Simulation summary

pseudowollastonite-type BaGeO₃ (carriers: electrons) was studied in HSE06, where its least vertical distance from the electrons' band to the next, near its edge, in HSE06, up to 5 eV equals 1.24 eV.
AlNdCaO₄ [Cmmm] was studied in HSE06 (remark: without spin-orbit coupling), where its least vertical distance from the electrons' band to the next, near its edge, in HSE06, up to 5 eV equals 1.63 eV.
Within HSE06, Sc4Sn3O12 [P-1] (carriers: electrons) is found to have a least vertical distance from the electrons' band to the next, near its edge, in HSE06, up to 5 eV of 0.98 eV.
Al4Ge3O12 [C2/c] was studied in HSE06, where its least vertical distance from the electrons' band to the next, near its edge, in HSE06, up to 5 eV equals 1.44 eV.
SrSO₄ [P2₁/c] (carriers: electrons) was studied in HSE06, where its least vertical distance from the electrons' band to the next, near its edge, in HSE06, up to 5 eV equals 1.17 eV.
SnAs₂O₆ [P3̄1m] was studied in HSE06, where its least vertical distance from the electrons' band to the next, near its edge, in HSE06, up to 5 eV equals 2.15 eV.
Within HSE06, BeSiN2 [Pmc21] is found to have a least vertical distance from the electrons' band to the next, near its edge, in HSE06, up to 5 eV of 0.04 eV.
Within HSE06, BaMg3Ga2Ge2O10ClF [P21] (carriers: electrons) is found to have a least vertical distance from the electrons' band to the next, near its edge, in HSE06, up to 5 eV of 1.36 eV.
Within HSE06, BaGeSiO₅ [P2₁2₁2₁] (carriers: electrons) is found to have a least vertical distance from the electrons' band to the next, near its edge, in HSE06, up to 5 eV of 0.60 eV.
Within HSE06, Be₂MgN₂ [P3̄m1] is found to have a least vertical distance from the electrons' band to the next, near its edge, in HSE06, up to 5 eV of 2.10 eV.